## VMoSi4 (space group Cmmm)
r²SCAN results
energy of formation: -0.42 eV per atom

## BiTaPI (space group P3m1)
PET-OMAD-S (machine-learned potential) results
remark: doubtful: it includes the strain energy of another functional's geometry
energy of formation: 0.12 eV per atom

## Pb7GeO8 (space group Cm)
rev-vdW-DF2 results
energy of formation: -1.21 eV per atom

## V6CoNi (space group Pm-3)
MACE-MPA-0 (machine-learned potential) results
energy of formation: -0.16 eV per atom

## B4NPSb2 (space group R3m)
PBE results
energy of formation: 0.40 eV per atom

## ordered Ba0.5Sr0.5HfO3 (space group Fm-3m)
PBEsol results
remark: doubtful
energy of formation: -3.40 eV per atom

## SrCaScTcO6 (space group F-43m)
PBE results
remark: doubtful: it includes the strain energy of another functional's geometry
energy of formation: -2.59 eV per atom

## SrMn2O5 (space group C2)
PBE+U results
energy of formation: -2.19 eV per atom

## Ga6PAs2Sb3 (space group P3m1)
PBE results
energy of formation: -0.22 eV per atom

## Sc2In2Al3N7 (space group Cm)
PET-OMAD-S (machine-learned potential) results
energy of formation: -1.00 eV per atom

## HfSnSi2O8 (space group I-4)
LAK results
remark: doubtful: it includes the strain energy of another functional's geometry
energy of formation: -2.89 eV per atom

## Lu2Pt8GaSb (space group R3m)
PBE results
remark: doubtful: it includes the strain energy of another functional's geometry
energy of formation: -0.64 eV per atom

## CaSrNb2O6 (space group Pmm2)
MACE-MPA-0 (machine-learned potential) results
energy of formation: -2.87 eV per atom

## Sr2WReO6 (space group Fm-3m)
vdW-DF-C09 results
remark: doubtful: it includes the strain energy of another functional's geometry
energy of formation: -2.53 eV per atom

## PbZnTe2 (space group P-4m2)
LDA results
energy of formation: -0.17 eV per atom

## BeHgZn6S8 (space group P3m1)
PET-MAD-S 1.6 (machine-learned potential) results
energy of formation: -0.91 eV per atom